compound  space group  case  theory  D(E) averaged from about 0.2 eV below to about 0.2 eV above E_F [states/eV per atom]
Ru6Pt  R-3m  (10-11) surface, 9.3 Å film  r²SCAN+SOC  1.326